Computed values

compound & symmetry & system & method & result \\
\hline
Mn3ZrS5 & P2/c & - & r2SCAN+rVV10 & average volume per atom 19.1 Å³ per atom \\
Co3Ni & Fm-3m & double counting: fixed, bands: r2scan, kelvin: 600 & r2SCAN+DMFT at 600 K with a fixed double counting & relative DMFT spectral weight of the magnetic ions at the poorer gap edge (taken as 0 for no gap or a gap set by a wide band) 0.00 % \\
alpha-GeSe & No. 62 & - & HSE06 & HSE06 band gap of the free-standing monolayer 1.53 eV \\
Au₂SnMoS₆ (gold tin molybdenum sulfide) & No. 1 & - & r2SCAN+rVV10 & E_form -0.44 eV atom⁻¹ \\
Sc₄Pt₇Ge₆ (scandium platinum germanide) & No. 229 & - & r2SCAN & average volume per atom 16.7 Å³ per atom \\
Pd5B & P21/c & - & anisotropic Eliashberg theory in PBEsol & anisotropic Eliashberg Tc 0.0 K \\
MnFeGeO4 & Pnma & - & r2SCAN+U+rVV10 & average volume per atom 11.7 Å³ per atom \\
Ni₃MnO₆ (nickel manganese oxide) & No. 146 & start: r²SCAN & spin-polarised G₀W₀@r2SCAN & energy separation from the CBM up to the lowest empty d state in one-shot GW on r2SCAN 0.00 eV \\